Simulation summary

compound & symmetry & system & functional & remark & result \\
\hline
W3Ag & Immm & - & r²SCAN & - & enthalpy of formation 0.61 eV atom⁻¹ \\
Ta2Nb3Mn & R-3m & - & HSEsol & - & calculated electronic band gap 0.00 eV \\
cubic HfP4Ta3 & No. 221 & - & HSE & - & shear modulus (VRH average) 104.6 GPa; polycrystalline Young's modulus (Hill) 265.0 GPa; elastic stiffness constant C11 487.7 GPa; elastic stiffness constant C12 40.47 GPa; elastic stiffness constant C44 59.40 GPa; isotropic Poisson ratio (VRH) 0.267 \\
tetragonal MoNb4 & No. 87 & (001) biaxial strain, ε = +1% & r²SCAN & - & cell volume per atom 17.7 Å^3/atom \\
tetragonal GeInRu3Si & No. 139 & - & BEEF-vdW & - & cell volume per atom 14.6 Å^3/atom \\
Sr5SSe4 & I4/mmm & at 2 GPa & GGA-PBEsol & - & min. optical phonon freq. at Γ (imag. as negative) 42.03 cm-1; average high-frequency dielectric constant 5.396; long-wavelength index of refraction (isotropic average) 2.323; linear birefringence (e-ray index minus o-ray index) -0.002 \\
cubic Co7Mn & No. 225 & - & PBEsol+DMFT & - & largest lasting magnetic moment of any d shell in the paramagnetic regime 2.875 μ_B; maximum instantaneous local moment of a d shell 3.230 μ_B \\
trigonal GePb2Te3 & No. 164 & - & optB88-vdW & - & min. optical phonon freq. at Γ (imag. as negative) -49.33 cm-1 \\
1T-NbSe2 & - & - & vdW-DF-cx & - & min. optical phonon freq. at Γ (imag. as negative) 140.9 cm-1 \\
tetragonal Mg2Sn2Sr & No. 139 & - & GGA-PBEsol & - & mass density 4.392 g/cc; mean nearest-neighbor separation 3.024 angstrom; cell length a 4.873 angstrom; c-axis length 11.90 angstrom; mean distance d_avg of the 4 nearest atoms from the Sn site 2.901 angstrom \\
Mn2FeSi & F-43m & - & r2SCAN+rVV10 & not the ground state & net spin moment 1.98 μB/atom \\
orthorhombic AlBaGeIn2 & No. 44 & - & HSE & - & DOS near EF (about ±0.2 eV) 0.275 states/eV per atom; shear modulus (VRH average) 21.49 GPa; polycrystalline Young's modulus (Hill) 55.72 GPa; isotropic Poisson ratio (VRH) 0.296; polycrystalline longitudinal elastic wave velocity vl 3.586 km s⁻¹; polycrystalline transverse sound velocity 1.929 km s⁻¹ \\
tetragonal CuPt4 & No. 139 & - & MACE-MPA-0 (machine-learned potential) & - & enthalpy of formation -0.07 eV atom⁻¹ \\
In2Ga2PAs3 & P3m1 & - & HSE12s & - & calculated lowest direct band-gap energy E_dir 0.592 eV \\
orthorhombic GeSiSn2 & No. 25 & - & GGA-PBEsol & - & min. optical phonon freq. at Γ (imag. as negative) 48.36 cm-1 \\
triclinic BrCl5LuNa3 & No. 1 & - & PET-MAD-S 1.6 (machine-learned potential) & - & cell volume per atom 26.6 Å^3/atom \\
WRuCu2 & Cmcm & - & PET-MAD-S 1.6 (machine-learned potential) & - & enthalpy of formation 0.20 eV atom⁻¹ \\
orthorhombic CaP2Ru2Sr & No. 74 & - & PBEsol+DMFT & - & largest lasting magnetic moment of any d shell in the paramagnetic regime 0.056 μ_B; maximum instantaneous local moment of a d shell 1.414 μ_B; mass enhancement factor 1.047 \\
tetragonal NbTaTi & No. 107 & - & LDA (VWN) & - & DOS near EF (about ±0.2 eV) 1.797 states/eV per atom; mean carrier speed at the Fermi energy 3.228 10⁵ m/s \\
tetragonal AgC2K & No. 123 & (110) biaxial strain, ε = -2.25% & DFT-LDA & - & cell volume per atom 21.1 Å^3/atom \\
rhombohedral AlGaP2 & No. 160 & +1.5% (0001) biaxial strain, out-of-plane dimension fixed & N12 & - & ΔE vs. the undeformed cell 5.848 meV/atom; average in-plane normal stress (+ tensile, − compressive) 3.224 GPa \\
tetragonal AgNbO4Rb2 & No. 82 & - & MACE-MPA-0 (machine-learned potential) & - & elastic stiffness constant C44 11.45 GPa; maximum phonon frequency at Γ (simulation cell) 740.9 cm-1; isotropic Poisson ratio (VRH) 0.387; polycrystalline longitudinal elastic wave velocity vl 3.312 km s⁻¹; polycrystalline transverse sound velocity 1.422 km s⁻¹; Debye temperature from elastic constants 173.3 K \\
rhombohedral Ag2Cl6NaTl & No. 146 & - & HSE & without LO-TO splitting & top zone-centre optical mode 251 cm-1 \\
tetragonal Ge3LaPt & No. 107 & under uniaxial strain of -1.5% in the [001] direction & r²SCAN & - & avg. transverse strain εT 0.452 % \\